Computed values

GST-225 (No. 8), +3% equibiaxial strain in (001), other strain components zero by PBEsol (remark: doubtful) -> energy relative to the unstrained cell 16.39 meV/atom
SnSi3CGe3 (No. 8), -1.2% [001] uniaxial strain by PBE -> energy relative to the unstrained cell 1.339 meV/atom, uniaxial stress, positive in tension -1.691 GPa
Co3RuSi4 (No. 146), under biaxial strain of +0.75% in the (0001) plane by CHGNet 0.3.0 (machine-learned potential) -> energy relative to the unstrained cell 0.957 meV/atom, mean in-plane stress, positive in tension 1.790 GPa
Mg6O5S (No. 10), -0.75% [010] uniaxial strain by MACE-MPA-0 (machine-learned potential) -> energy relative to the unstrained cell 0.390 meV/atom, uniaxial stress, positive in tension -1.538 GPa
Mo5Ta (No. 65), under biaxial strain of -1% in the (001) plane by MACE-MPA-0 (machine-learned potential) -> energy relative to the unstrained cell 6.055 meV/atom, mean in-plane stress, positive in tension -6.106 GPa
CdZnSSe (P3m1), +3.6% uniaxial strain along [0001], other dimensions held by LDA -> energy relative to the unstrained cell 11.17 meV/atom, uniaxial stress, positive in tension 4.285 GPa
OsRh3B8 (Amm2), -1.6% biaxial strain in the (001) plane by SevenNet-l3i5 (machine-learned potential) -> energy relative to the unstrained cell 6.731 meV/atom, mean in-plane stress, positive in tension -7.479 GPa
rock-salt lanthanum monophosphide, under biaxial strain of +1.5% in the (001) plane by PET-OMAD-S (machine-learned potential) -> energy relative to the unstrained cell 5.657 meV/atom, mean in-plane stress, positive in tension 2.179 GPa
CdZnS2 (R3m), -1.5% biaxial strain in the (10-10) plane by PBEsol -> energy relative to the unstrained cell 3.614 meV/atom, mean in-plane stress, positive in tension -1.609 GPa
Ge2BiSbS5 (Cm), -1.5% uniaxial strain along [001], other dimensions held by PET-OMat-S (machine-learned potential) -> energy relative to the unstrained cell 2.380 meV/atom, uniaxial stress, positive in tension 0.259 GPa
ordered Ta0.5Nb0.5N (No. 25), under biaxial strain of -1% in the (010) plane by PBE -> energy relative to the unstrained cell 5.288 meV/atom, mean in-plane stress, positive in tension -7.622 GPa
WNb3O8 (No. 10), +2% equibiaxial strain in (001), other strain components zero by r²SCAN (remark: doubtful) -> energy relative to the unstrained cell 15.24 meV/atom